Calculated properties

When Sr2SnO2SeS [Cm] (+1% biaxial strain in the (100) plane) is calculated with r2SCAN meta-GGA, the lowest optical-branch frequency at the BZ center (negative for an imaginary mode) is 76.67 cm⁻¹, the ε∞ (isotropic average) is 4.960 and the direction-averaged n(0) is 2.227.

We ran DFT (PBEsol) on BaCa₈As₂P₄ [P1] and found that its highest Gamma-point phonon wavenumber of the calculated cell is 278.7 cm⁻¹, its energy relative to the composition-weighted average of BaCa₈As₆ and BaCa₈P₆ in their R-3 forms is 1.515 meV atom⁻¹ and its directional harmonic mean hole mass ⟨1/mh*⟩⁻¹ is 0.574 m_e.